DFT results

According to PBE+D3, K₂SeO (P6₃mc) (ε_[0001] = -1.6%, uniaxial) has a calculated smallest direct gap of 1.034 eV.